First-principles data

rhombohedral LiLa2FeO6 (R-3), -3% (11-20) biaxial strain; PBEsol+U (remark: not the ground state); net magnetization: 0.30 μB/atom
monoclinic YbHOSe (P21/m); HSE12s (remark: 4f levels left out); calculated minimum direct band gap: 3.773 eV
orthorhombic Cd4SeSTe2 (Aem2); r²SCAN; Debye temperature (elastic): 177.7 K
tetragonal IrRhGe4 (P4/mmm); MS-B86bl; average volume per atom: 17.1 Å^3/atom
orthorhombic Pt3Ti2CuAl6 (Cmmm); EAM (force field) (remark: doubtful: it relaxed to a cell whose proportions differ from the given one's by over 8%); average volume per atom: 15.5 Å^3/atom
tetragonal FeRh2Ge (I4/mmm), parallel spins; LDA; calculated energy gap: 0.00 eV
CrFe2Si3 (Cmmm); LDA (remark: doubtful: it relaxed to a cell whose proportions differ from the given one's by over 8%); speed of sound (shear waves, polycrystal): 4.332 km s⁻¹; Debye temperature (elastic): 619.4 K
monoclinic AsS2 (C2/m); HSE06+D3; electron effective mass m*: 0.56 m0
AlCoAg14 (Cmmm); r²SCAN (remark: doubtful: it includes the strain energy of another functional's geometry); heat of formation: 0.08 eV atom⁻¹
cubic Mo3Fe (Pm-3n), constrained to the V3Fe lattice; GGA-PBEsol; Hill-averaged Poisson ratio: 0.339; longitudinal acoustic velocity (polycrystalline average): 7.858 km s⁻¹; speed of sound (shear waves, polycrystal): 3.883 km s⁻¹; Debye temperature (elastic): 565.5 K
tetragonal Cs2InCl5 (P4/mmm), uniaxial strain ∥ [100]: +1%; HSE06; average volume per atom: 37.6 Å^3/atom
orthorhombic Cu2MgCl4 (Fmm2); HSE06; calculated energy gap: 3.49 eV
orthorhombic VFe2Pd6 (Fmmm); PET-OMat-S (machine-learned potential) (remark: without LO-TO splitting); highest-frequency Γ mode without LO–TO splitting: 253 1/cm
WMoO6 (R3m), -0.5% biaxial strain in the (0001) plane; r²SCAN; electron effective mass m*: 0.81 m0
tetragonal carbon diselenide (P42/mnm); rVV10; structural energy difference relative to the Pnma form: 22.83 meV atom⁻¹
tetragonal MgCd4Se5 (I-4); r²SCAN-L; average volume per atom: 28.5 Å^3/atom